Computed values

At the r2SCAN level, SrCaRu2O6 (space group #121) (remark: doubtful: it includes the strain energy of another functional's geometry) shows an energy of mixing from SrRuO3 and CaRuO3 in the I4/mcm structure of -11.87 meV/atom.